Simulation summary

Compound & Space group & Method & Result \\
\hline
Ga$_{2}$InSb$_{3}$ & Imm2 & TASK & hole mass (harmonic mean over directions) 0.066 m_e \\
SnKP & R3m & HLE17 & hole mass (harmonic mean over directions) 0.635 m_e \\
CsRbPb2STe2 & Cm & vdW-DF3-opt2 & hole mass (harmonic mean over directions) 1.064 m_e; energy of mixing from Cs2Pb2STe2 and Rb2Pb2STe2 in the C2/m structure 1.840 meV/atom \\
CaCsH$_{2}$F & P4/mmm & GGA-PBEsol & hole mass (harmonic mean over directions) 0.669 m_e; shear modulus (Hill average) 23.62 GPa; Young's modulus (Hill average) 57.04 GPa; elastic constant C11 56.13 GPa; elastic constant C12 10.21 GPa \\